compound	symmetry	functional	result
triclinic trizinc bis(orthophosphate) (Zn3(PO4)2)	P-1	r²SCAN	nearest neighbours (P–O) 1.52 Å; nearest neighbours (Zn–O) 1.93 Å
Y3Sn4	Cmcm	r²SCAN	states at the Fermi level per eV per atom of its element (Y 4d) 0.47; states at the Fermi level per eV per atom of its element (Sn 5s) 0.019; states at the Fermi level per eV per atom of its element (Sn 5p) 0.16